Calculated properties

With r²SCAN, we obtain for Sn diffusing by the vacancy mechanism in AlOs (Pm-3m, no. 221) (on the Os sublattice, in a pair with one Os vacancy) a Bader charge of Sn in the lowest-energy configuration of -0.42 e, a local magnetic moment on Sn in the most stable configuration of 0 μB, a relaxation volume Ω_rel of the lowest-energy state of 7.4 Å3, a shortest Sn–Al interatomic distance in the most stable configuration of 2.73 angstrom and a shortest Sn–Os interatomic distance in the most stable configuration of 2.85 angstrom.